DFT results

V_O defect in the interface region of a-ZrO2 on a-Al2O3, distance from interface 1 into the amorphous ZrO2: 1.8 Å; r2SCAN meta-GGA (remark: one site in one model; the glass itself may hold the carrier; a lower structure may be missing; the same calculation in HSE06 missed its lab check); transition level above valence band of amorphous ZrO2 (+2/+1): 3.66 eV